r2SCAN predicts that Mg migration by the vacancy mechanism in MoN (Pnma) (on Mo's site, paired with a vacancy of Mo, axes b < c < a, rich limits set by the pure elements or spontaneous vacancies, ignoring other compounds) (remark: this method missed its lab check; the perfect host can distort, which makes this less sure; a structure wasn't relaxed in its final electronic state; diffusion in real samples may be far faster) has a Mo-rich activation energy for diffusion via equilibrium vacancies of 3.57 eV and a N-rich activation energy for diffusion via equilibrium vacancies of 2.55 eV.

optB86b-vdW on r2SCAN geometries gives Sb migration by the vacancy mechanism in CuAl2 (I4/mcm) (on Al's site, paired with a vacancy of Al, rich limits set by the pure elements or spontaneous vacancies, ignoring other compounds) (remark: the same calculation in r2SCAN missed its lab check; an upper bound; diffusion in real samples may be far faster) a Cu-rich activation energy for diffusion via equilibrium vacancies of 1.57 eV and an Al-rich activation energy for diffusion via equilibrium vacancies of 1.81 eV.

optB86b-vdW on r2SCAN geometries predicts that Ti diffusing by the vacancy mechanism in hafnium metal (P63/mmc) (substitutional on the Hf site, paired with V_Hf) (remark: the same calculation in r2SCAN missed its lab check on differences between solutes) has an activation energy for diffusion including vacancy formation, thermal equilibrium vacancies of 3.30 eV and an activation energy of diffusion at a fixed vacancy concentration of 0.98 eV.

RPBE on r2SCAN geometries predicts that Ag diffusing by the vacancy mechanism in rhodium aluminide (Pm-3m) (at a Rh lattice site with a paired Rh vacancy, rich limits bounded by the pure elements or by spontaneously forming vacancies, no competing compounds included) (remark: the same calculation in r2SCAN missed its lab check; an upper bound; diffusion in real samples may be far faster) has a Rh-rich activation energy for diffusion via equilibrium vacancies of 4.53 eV and an Al-rich activation energy for diffusion via equilibrium vacancies of 2.94 eV.

RPBE on r2SCAN geometries gives Cr migration by the vacancy mechanism in NiSi2 (Fm-3m) (on Ni's site, paired with a vacancy of Ni, rich limits set by the pure elements or spontaneous vacancies, ignoring other compounds) (remark: the same calculation in r2SCAN missed its lab check; diffusion in real samples may be far faster) a Ni-rich activation energy for diffusion via equilibrium vacancies of 5.15 eV and a Si-rich activation energy for diffusion via equilibrium vacancies of 4.21 eV.

PBEsol on r2SCAN geometries gives Re diffusing by the vacancy mechanism in molybdenum monocarbide (P-6m2) (at a Mo lattice site with a paired Mo vacancy, rich limits bounded by the pure elements or by spontaneously forming vacancies, no competing compounds included) (remark: the same calculation in r2SCAN missed its lab check; a structure wasn't relaxed in its final electronic state; diffusion in real samples may be far faster) a Mo-rich activation energy for diffusion via equilibrium vacancies of 9.70 eV and a C-rich activation energy for diffusion via equilibrium vacancies of 9.25 eV.

optB86b-vdW on r2SCAN geometries predicts that Cr diffusing by the vacancy mechanism in titanium monosilicide (Pnma) (Ti-site substitution plus Ti vacancy, b < c < a cell convention, element-rich limits at the elemental phases or spontaneous vacancy onset, ignoring other compounds) (remark: the same calculation in r2SCAN missed its lab check; diffusion in real samples may be far faster) has a Ti-rich activation energy for diffusion via equilibrium vacancies of 6.11 eV and a Si-rich activation energy for diffusion via equilibrium vacancies of 4.56 eV.

r2SCAN gives Pt diffusing by the vacancy mechanism in TiTaN2 (I41/amd) (ordered compound, not a random alloy, X_N–V_N pair (X = migrating atom)) (remark: this method missed its lab check; diffusion in real samples may be far faster) a diffusion activation energy at the equilibrium vacancy concentration, N2 reference of 4.30 eV.